First-principles data

Calculations on an O atom (bonded to 1 In, 1 Ga and 2 Zn; 3.50 Å from the defect) at interstitial H (charge +1; as a hydroxyl; nearest metals Zn at 2.4 Å, Zn at 2.5 Å, In at 2.6 Å, In at 2.8 Å and Ga at 3.3 Å) in amorphous InGaZnO4 (cooled at 3 K/ps) with HSE06 on r2SCAN geometries (remark: such values missed their lab check; a learned potential made the glass) yield a quadrupole coupling C_Q of ¹⁷O of 2.76 MHz.